Simulation summary

Within r2SCAN+rVV10, the band of the twist of CH2 bonded to C and Zn (mixed with the rock of CH3 bonded to C; one mode per cell) at the reacting site after the step Hf-O-H* + ZnEt2 → Hf-O-ZnEt* + C2H6 (earlier: HfCl4 binds at O-H and loses Cl as HCl, then H2O replaces the grafted group's Cl with OH, releasing HCl (three times)) on hydroxylated (101) face of α-cristobalite SiO2 with 4.9 OH nm⁻² present as single silanols (A_cell = 1.6 nm²) (remark: such values missed their lab check in r2SCAN+rVV10; the product may have lower forms) is found to have a harmonic vibrational frequency of 1253 cm⁻¹ and a harmonic wavenumber ν̃ of the deuterated analogue (D instead of H) of 975 cm⁻¹.